Calculated properties

| Compound | Space group | System | Theory | Remark | Result |
|---|---|---|---|---|---|
| β-MoSi2 | P6222 | Nb substituting for Si, 1 in 18 | DFT (PBEsol) | - | ΔE_sub 2.43 eV |
| Hf2RuSi2 | C2/m | - | AM05 | - | mean density of states in a window of roughly ±0.4 eV centred on EF 0.488 states/eV per atom |
| Sc2ZrAl6 | P6/mmm | neutral Zr vacancy (VZr), 54-site supercell, all Δμ = 0 relative to the elemental phases | DFT (PBEsol) | - | formation enthalpy 2.59 eV |
| PtAg5 | P4/mmm | (110) slab, d_slab = 4.0 Å | HSE06 hybrid DFT | doubtful: it includes the strain energy of another functional's geometry | surface energy 1.05 J m-2 |
| MnPt5Ni6 | Cmmm | - | PET-OMat-S (machine-learned potential) | - | bulk modulus 163 GPa |
| La3Mn2N5 | Immm | - | PBEsol+SOC | not the ground state | net spin moment 0.39 Bohr magnetons per atom |
| Rh2AgGa2 | P4/mbm | - | HSE06 hybrid DFT | - | mean density of states in a window of roughly ±0.2 eV centred on EF 0.298 states/eV per atom |
| Pt5GaAs | P4/mmm | As-site Sn (SnAs), site fraction 1/4 | r²SCAN+D3(BJ)-ATM | - | mean density of states in a window of roughly ±0.4 eV centred on EF 0.283 states/eV per atom |
| LiBaP | P-6m2 | - | DFT (PBEsol) | - | mean atomic volume 24.4 Å³/atom |
| GdNiBi | F-43m | neutral Ni self-interstitial (Ni_i), simulation box of 24 atoms | SOGGA | - | net magnetic moment of the simulation cell (spin only) 56.08 μB; max. atomic spin moment ms 6.811 μB |
| B2 PdIn | - | In-site Lu (LuIn), site fraction 1/16 | DFT (PBEsol) | - | mean density of states in a window of roughly ±0.4 eV centred on EF 0.349 states/eV per atom |
| Pd2NiF8 | C2/m | - | HSE06 hybrid DFT | not the ground state | mean density of states in a window of roughly ±0.4 eV centred on EF 0.137 states/eV per atom; DOS spin polarization near EF 9.00 %; max. atomic spin moment ms 1.759 μB |